Computed values

1. bare W(110) versus amorphous Si3N4 with 4.3 NH2 and 4.3 NH per nm², initial uptake of dichlorobis(cyclopentadienyl)hafnium after the inhibitor acetic acid (100 Pa; a layer with a one-molecule gap in each cell wherever it stays), precursor at 10 Pa: transition-state theory on rev-vdW-DF2//r²SCAN+rVV10 (no better than guessing on published processes) (remark: this method missed its lab check on sticking probabilities; first steps on ideal surfaces, not a film's selectivity; one patch of a glass that a learned potential made; the limits are for a further step that takes 1 s or no time; the reference surface relaxed to a lower form; the slab has a lower form; this approach missed its lab check on selectivity; uptake on Si3N4 may be too low; uptake on W(110) is rough) lower limit of log10 of the uptake rate on W(110) over that on Si3N4 (150 °C) 0.0, lower limit of log10 of the uptake rate on W(110) over that on Si3N4 (250 °C) -1.1, lower limit of log10 of the uptake rate on W(110) over that on Si3N4 (350 °C) -0.8, upper limit of log10 of the uptake rate on W(110) over that on Si3N4 (150 °C) 6.4, upper limit of log10 of the uptake rate on W(110) over that on Si3N4 (250 °C) 5.7, upper limit of log10 of the uptake rate on W(110) over that on Si3N4 (350 °C) 4.9